[optB88-vdW//rev-vdW-DF2] CHOH(ads) → COH(ads) + H(ads) on Si-terminated Mo₃Si(110) (remark: the same calculation in rev-vdW-DF2 missed its lab check): Ea from the adsorbed reactant = 0.83 eV
[rev-vdW-DF2] Al(CH₃CH(CH₂)CH₃)Cl₂* → Al(CH₃CH(CH₂)CH₃)Cl* + Cl* on the Al/Ni-terminated NiAl(110) surface (remark: this method puts whole depositions too far uphill): reaction energy with each species adsorbed separately = 0.36 eV
[LAK on r²SCAN geometries] InGaZnO₄ in the amorphous phase, Zn atom (neighbours O at 1.99, 2.08, 2.14 and 2.21 Å; H at 1.72 Å; nearest metal In at 3.05 Å; 1.72 Å from the defect) at an O vacancy holding one H (charge -1; as H on metal; the missing O was bonded to 2 Ga and 1 Zn; nearest metals Ga at 1.9 Å, Zn at 2.1 Å, Ga at 2.7 Å, Ga at 3.1 Å and Zn at 3.4 Å) (remark: such values missed their lab check; a learned potential made the glass; it may ionize in a larger cell; metals trap two of the electrons, and in HSE06 such forms are almost never as stable as charge +1): ⁶⁷Zn quadrupole coupling constant (C_Q) = -14.0 MHz, EFG asymmetry parameter η = 0.59
[HISS] beta-N₄Si₃, P substituting for Si (PSi), spin state with total moment 1 μB for defect charge 0 and 0 μB for defect charge -1, metastable form of the defect at charge 0 (remark: one charge is never the lowest (negative U); it has rearranged away from the named sites; this method missed its lab check): ε(0/−) − Ev = 3.78 eV, Ec − ε(0/−) = 2.84 eV
[rev-vdW-DF2] the reaction SiCl2I2* → SiCl2I* + I* on Si/Ti-terminated C54-TiSi2(131) (axes a < b < c) (remark: this method missed its lab check; an adsorbate has partly split; it probably has a faster way to split): Ea from the adsorbed reactant = 0.02 eV
[ωB97M-V//ωB97X-D3(BJ)] gaseous Sn(OMe)2, name: dimethoxotin: O(2p) character of the hole left by vertical ionisation = 46 %, Sn(5s) character of the hole left by vertical ionisation = 23 %, Sn(5p) character of the hole left by vertical ionisation = 18 %, H(1s) character of the hole left by vertical ionisation = 6 %, root-mean-square radius of the orbital emptied on vertical ionisation = 1.9 angstrom
[r2SCAN] amorphous In-Ga-Zn oxide (In:Ga:Zn = 1:2:1), O atom (neighbours Zn at 1.96 Å (which has 5 O), In at 2.06 Å (4 O), In at 2.10 Å (6 O); 3.04 Å from the defect) at an O vacancy holding one H (charge 0; as H on metal; the missing O was bonded to 2 In and 1 Ga; nearest metals Zn at 1.7 Å, Ga at 1.9 Å, In at 2.4 Å, In at 2.5 Å and In at 3.8 Å) (remark: a learned potential made the glass; it may ionize in a larger cell; this form is never the stable one in HSE06): l = 0 component of the spin population in the atom's PAW augmentation sphere = 0.002 electrons, l = 1 projected spin population in the atom's PAW augmentation sphere = 0.029 electrons
[ωB97M-V//ωB97X-D3(BJ)] the gas-phase dissociative electron attachment e⁻ + Hf(MeCp)(NMe2)2 → Hf(MeCp)(NMe2) + NMe2⁻ (remark: not checked against measurements; a ground state's spin is unsure; spin-contaminated): thermochemical threshold at 0 K = 3.41 eV
[ωB97M-V/SMD//B3LYP-D4] aqueous cleavage of the Si-O bond of Si(OH)2-O in the ring Si(OH)2O(SiH2O)3 (a cluster model of SiO2) by HF2⁻, 3 extra explicit H2O, [etchant] = 1 M, associative pathway (remark: this method missed its lab check): ΔGRC relative to isolated reactants (T = 25 °C) = 13.2 kJ/mol, G(TS1) − G(separated reactants) for Si–F formation at 25 °C = 38.6 kJ/mol, ΔG(INT) vs. separated reactants (adduct, 25 °C) = 25.0 kJ/mol, ΔG(TS2, Si–O cleavage + H transfer) vs. separated reactants at 25 °C = 36.6 kJ/mol, relative Gibbs energy of the post-reaction complex (25 °C, separated reactants as zero) = 16.0 kJ/mol
[r²SCAN on r²SCAN+rVV10 geometries] scandium substituted on the zirconium site at the 180° domain wall on (010) in ferroelectric Pca2_1 ZrO₂, tetragonal order parameter of equal sign on both sides, polar layers in registry, charge q = -1, defect at (0, 0, 0) referred to the nonpolar parent cell, 54 Å² of wall per defect (remark: not checked against measurements; uncorrected for its images' field, which can attract the wall): absolute value of the defect energy difference between the two domains = 0.000 eV
[r²SCAN-D4//ωB97X-D3(BJ)] gas-phase dissociative ionization e⁻ + Si(OH)2(OEt) → Si(OH)(OEt) + OH⁺ + 2 e⁻ (remark: not checked against measurements): thermochemical threshold at 0 K = 16.57 eV
[r²SCAN ΔSCF on HSE06 geometries] amorphous ZrO₂ film on amorphous Al₂O₃, mean line of the regular Al atoms inside the amorphous Al2O3 in a stack (remark: one small model of the interface): Al 2p binding energy relative to the valence band maximum of amorphous ZrO₂, calibrated to one measured peak = 72.52 eV
[ωB97X-D3(BJ)] gaseous SiH3Me⁺, doublet, cation of: methylsilane: charge on the Si atom from Hirshfeld population analysis (HPA) = 0.60 e, Hirshfeld charge per terminal H on the central Si atom = 0.00 e, net Hirshfeld charge on the Me ligand = 0.39 e, Hirshfeld spin density on Si = 0.26, Hirshfeld spin density on each terminal H of the central Si atom = 0.02, Hirshfeld spin population ρs(CH₃) = 0.67
[HSE06 + Boltzmann transport with a constant mean free path] rock-salt AsSn, r2SCAN-optimized geometry (remark: not checked against measurements): transverse orbital magnetoresistance Δρ/ρ at Bλ = 100 T nm (averaged over three axes) = 0.24 %, transverse orbital magnetoresistance Δρ/ρ at Bλ = 1000 T nm (averaged over three axes) = 9.1 %, longitudinal orbital MR (three-axis average, field × mean free path = 100 T nm) = 0.061 %, longitudinal orbital MR (three-axis average, field × mean free path = 1000 T nm) = 3.5 %
[r²SCAN with half a core hole] In-Ga-Zn oxide (amorphous, 2:1:2 metal atomic ratio), O atom (neighbours Ga at 1.82 Å (which has 5 O), Zn at 1.87 Å (4 O), Zn at 1.95 Å (5 O)), undefected host, quenched structure no. 2, broadening width 1 eV, energies corrected to reproduce the experimental peak in ZnO (remark: not checked against measurements; a learned potential made the glass): O K-edge absorption intensity at the top of peak 1 of 4 (as a cross section) = 0.88 Mb, σ_peak (O K-edge, 2nd of 4 peaks) = 1.28 Mb, σ_peak (O K-edge XAS, peak 3 of 4) = 0.72 Mb, cross section at the 4th of 4 maxima in the O K-edge XANES = 0.53 Mb
[DLPNO-CCSD(T)/CBS//B3LYP-D4 plus ωB97M-V/SMD solvation with no outer waters] [Zn(H₂O)₆]²⁺ + C₂H₂N₃⁻ = [Zn(C₂H₂N₃)(H₂O)₅]⁺ + H₂O (aqueous), ligand, in any protonation state: 1,2,4-triazole (remark: the same calculation in ωB97M-V/SMD missed its lab check; the method's mean absolute error on like measurements is 9.5 log units): log stability constant (log₁₀ K) at 25 °C = 8.5
[ωB97X-D3(BJ)] gaseous AsH2(SiH3), name: (silyl)arsine: charge on the As atom from Hirshfeld population analysis (HPA) = 0.00 e, Hirshfeld charge per terminal H on the central As atom = -0.01 e, Hirshfeld (stockholder) charge q on the silyl ligand = 0.01 e
[r²SCAN on r²SCAN+rVV10 geometries] unsupported (10-10) nanosheet of 6 cation layers taken from the wurtzite polymorph of GaN (P6_3mc), +2% in-plane biaxial strain, unpassivated (remark: not checked against measurements): surface energy γ (mean of both faces, relative to the equally strained crystal) = 1.73 J/m^2, energy relative to the bulk wurtzite (P63mc) phase without strain = 328.4 meV per cation, energy of the equally strained crystal that it was cut from relative to the bulk wurtzite (P63mc) phase without strain = 18.8 meV per cation, unsigned vacuum potential jump ΔV_vac between opposite faces = 0.01 eV
[transition-state theory on optB88-vdW//r²SCAN+rVV10] a-HfO₂ (6.7 OH/nm²), reaction O-[C4H12NSi]* + MoCl5 → O-MoCl4* + [C4H12NSi]Cl at a full inhibitor layer of bis(dimethylamino)dimethylsilane (bound by SiMe2(NMe2)2 + H* → SiC4H12N* + C2H7N; 1.7 per nm²), lateral cell area 1.19 nm², under 10 Pa of gas (remark: not checked against measurements; an unconfirmed saddle; one patch of a glass that a learned potential made; other bonds change too; with estimated vibrations): log10 of the rate constant from the adsorbed state in s⁻¹ at 400 °C = 6.4
[r2SCAN] Mo-for-Ta substitution in amorphous TaN, avg. over sites (remark: a learned potential made the glass): Bader charge on the Mo atom = 1.16 e, Mo Bader volume = 13.2 Å^3, local moment on the Mo atom = 0.0 Bohr magnetons, separation of the molybdenum atom from its closest neighbor = 2.06 angstrom
[r²SCAN on HSE06 geometries] baddeleyite (O₂Zr), N–vacancy defect pair (NO–VO), charge 0, spin 1/2, on the O site with 4 Zr at a mean 2.21 Å and the O site with 3 Zr at a mean 2.09 Å, about C1 symmetry, nucleus: O with 3 Zr at 2.06 to 2.15 Å, 3.61 Å from the atom with the most spin: eQV_zz/h at the ¹⁷O nucleus = 0.79 MHz, site spin magnetisation (Voronoi-cell integration) = 0.040 electrons
[CCSD(T)//ωB97X-D3(BJ)] gas-phase dissociative electron attachment e⁻ + SiMe3F → SiMe3⁻ + F (remark: not checked against measurements): thermochemical threshold at 0 K = 5.98 eV
[r²SCAN+rVV10] SiH₄ adsorbed on hydroxylated β-Ga₂O₃(010) with 5.8 terminal OH and 5.8 bridging OH per nm², 0.73 intact molecules per nm²: minimum non-bonding separation of adsorbate H from surface Ga = 2.42 angstrom, largest change in d(Si–H) from the free to the adsorbed molecule = 0.008 angstrom
[r²SCAN ΔSCF on r²SCAN+rVV10 geometries] Ru(0001)-p(2×2)-O (θ = 1/4, hcp sites), N atom (bonded to 2 C and Zr; one of 2 alike) of intact adsorbed ZrCp(NMe2)3, adsorption density 0.99 nm⁻² (remark: not checked against measurements; the hole is probably overscreened in this small cell): N 1s core-level shift (CLS) referenced to N bonded to 2 C and Zr in a free ZrCp(NMe2)3 molecule, with the adsorbate-free substrate's work function added = 0.25 eV, final-state (screening) part of the N 1s shift (relative to N bonded to 2 C and Zr in gaseous ZrCp(NMe2)3, after adding the adsorbate-free surface's work function) = -1.49 eV
[PBEsol on HSE06 geometries] diamond cubic Si, Au–H defect pair (Au_Si–Hᵢ), charge +1, spin 1/2, about C1 symmetry, nucleus: Si with 4 Si at 2.34 to 2.36 Å, 6.05 Å from the atom with the most spin: site spin magnetisation (Voronoi-cell integration) = 0.035 electrons
[LAK on r²SCAN geometries] amorphous In-Ga oxide (In:Ga = 1:5), In atom (neighbours O at 2.06, 2.08, 2.10 and 2.27 Å; nearest metal Ga at 3.02 Å; 1.94 Å from the defect) at an O vacancy (charge +1; the missing O was bonded to 1 In and 2 Ga; nearest metals Ga at 1.7 Å, In at 1.9 Å, Ga at 2.3 Å, Ga at 3.2 Å and Ga at 3.4 Å) (remark: a learned potential made the glass; this form is never the stable one in HSE06): l = 0 component of the spin population in the atom's PAW augmentation sphere = 0.038 electrons, l = 1 projected spin population in the atom's PAW augmentation sphere = 0.037 electrons, on-site d spin population (PAW sphere) = 0.017 electrons
[rev-vdW-DF2 on r²SCAN+rVV10 geometries] amorphous SiC:H dielectric whose H atomic fraction is 42% (represented by Si₄₀C₄₄H₆₀), reaction Si-Si + NH3 → Si-NH2 + H-Si of one molecule with one Si-Si bond, local environment of one typical 2.31 Å bond: 1 H, 2 C and 1 Si around the attacked Si, 2 C and 2 Si around the departing Si, with angles of 103°, 113° and 114° to the bond at the latter (remark: not checked against measurements; the glass is a bond-switching model): E(pre-reaction complex) − E(empty glass) − E(free molecule) = 0.02 eV
[ωB97M-V/SMD//B3LYP-D4 with no outer waters] aqueous conversion of [Zn(C6H5O7)(OH)(H2O)]²⁻ (distorted trigonal bipyramidal, singlet, ligand bound by 1 alcohol OH and 2 carboxyl O, protonated at coordinated alcohol O) to [Zn(C6H5O7)(OH)(H2O)2]²⁻ (square pyramidal, singlet, ligand bound by 1 alcohol OH and 1 carboxyl O, protonated at coordinated alcohol O), balanced by liquid water; ligand, in any protonation state: citrate (remark: not checked against measurements): change in standard Gibbs free energy at 25 °C = 29.1 kJ/mol
[PBE0-D3(BJ)/SMD//B3LYP-D4] Si-Si bond cleavage in SiF₃-SiH₃ (a cluster model of silicon) by HF₂⁻ in aqueous solution, 3 extra explicit H2O, [etchant] = 1 M, associative pathway (remark: this method missed its lab check): ΔGRC relative to isolated reactants (T = 25 °C) = 25.0 kJ/mol, free energy of intermediate 1 (adduct) at 25 °C with respect to the separated reactants = -9.5 kJ/mol, G_rel of the second TS (H transfer and Si–F bond formation, 25 °C, zero at the isolated reactants) = 13.9 kJ/mol, free energy of intermediate 2 (an adduct) with respect to the isolated reactants at 25 °C = 2.9 kJ/mol, Gibbs energy of the third transition state relative to the separated reactants (Si-Si breaks and H transfer, 25 °C) = 53.8 kJ/mol, relative Gibbs energy of the post-reaction complex (25 °C, separated reactants as zero) = -127.0 kJ/mol
[transition-state theory with Eckart tunneling on CCSD(T)//ωB97X-D3(BJ)] reaction of Al(C₂H₅)₃ with HI to form Al(C₂H₅)₂I and C₂H₆ in the gas phase (remark: the same calculation in ωB97M-V missed its lab check on rates; overstated, as the saddle lies below the reactants; its basis overbinds saddles with such heavy atoms, so the barrier is probably too low): base-10 logarithm of the limiting high-pressure rate constant k∞ in cm³ molecule⁻¹ s⁻¹ at 100 °C = -13.3, base-10 logarithm of the limiting high-pressure rate constant k∞ in cm³ molecule⁻¹ s⁻¹ at 200 °C = -13.3, base-10 logarithm of the limiting high-pressure rate constant k∞ in cm³ molecule⁻¹ s⁻¹ at 300 °C = -13.3, base-10 logarithm of the limiting high-pressure rate constant k∞ in cm³ molecule⁻¹ s⁻¹ at 400 °C = -13.3
[r²SCAN+rVV10] clean InP(110) surface, reaction PH2C(CH3)3(g) → PHC(CH3)3* + H* (dissociative adsorption; PHC(CH3)3 goes to the In atom and H to the P atom) at two top atoms that surface each other across a trough (bare In and bare P), periodic cell with a 1.47 nm² cross section: outward dipole change Δμ per cell (TS − initial surface) = 0.35 e Å, change in the cell's outward dipole (with the products adsorbed, from the surface before the step) = 0.16 e Å
[a collision-limit estimate on r²SCAN-D4//PBE0-D3(BJ)] gas-phase reaction WCl(NH2)5 → W(NH2)5 + Cl (remark: not checked against measurements): upper limit of log10 k∞ (k∞ in s⁻¹) at 200 °C = -14.5, upper limit of log10 k∞ (k∞ in s⁻¹) at 300 °C = -8.9, upper limit of log10 k∞ (k∞ in s⁻¹) at 400 °C = -4.9